DFT results

- Cd2CeBa2As4 (R-3m), temperature: 600, bands: hse06, carriers: holes, doping: 19: perturbation theory (r2SCAN) ε∞ used in AMSET 12.7
- AlScCO (P-3m1): HSE06 with spin-orbit coupling where it matters, at 300 K conduction-band DOS effective mass from HSE06 2.00 m₀
- LaAsSe (Pnma), temperature: 300: r2SCAN+rVV10 r2SCAN Boltzmann-transport lattice thermal conductivity κl along the best-conducting direction at room temperature 5.78 W m-1 K-1, directionally averaged lattice thermal conductivity κl at room temperature for a monoisotopic composition (Peierls–Boltzmann equation, r2SCAN) 4.58 W m-1 K-1, four-phonon (4ph) share of scattering among the phonons responsible for heat transport at room temperature from the Peierls–Boltzmann equation in r2SCAN 6.4 %, κ-weighted median phonon MFP (r2SCAN, BTE, 300 K) 26.2 nm, lattice thermal conductivity κa at room temperature from r2SCAN BTE calculations 4.63 W m-1 K-1, κL along b at room temperature (r2SCAN, phonon BTE) 5.78 W m-1 K-1
- Pb7Bi4Te13 (P-1), temperature: 600, bands: hse06, carriers: electrons, doping: 19: phonons at Γ and the response to a field (r2SCAN+rVV10) static permittivity entered in the AMSET transport calculation 122.9, effective polar optical phonon energy 14 meV